Computed values

A surface Ru atom (bonded to 9 Ru, and to F of the adsorbate; 1.2 Å below the adsorbate-free surface's top heavy atom) beside intact adsorbed CH2F2 on O(2×2)/Ru(0001) surface with hcp-site O at 1/4 ML coverage (adsorption density 0.99 nm⁻²) was studied in r²SCAN ΔSCF on r²SCAN+rVV10 geometries (remark: its lab check passed, but had no case like this), where its Ru 3d5/2 core-level binding energy relative to E_F (calibrated against one experimental peak) equals 279.60 eV, its E_B(Ru 3d5/2) − E_B(substrate Ru 3d5/2) equals -0.40 eV, its Ru 3d5/2 CLS in the initial-state approximation, relative to the substrate peak equals -0.35 eV and its final-state term of ΔE_B(Ru 3d5/2) relative to the substrate peak equals -0.05 eV.